Calculated properties

According to DFT-r2SCAN, orthorhombic OZnZr3 (Imma) has an E_form of -1.23 eV/atom.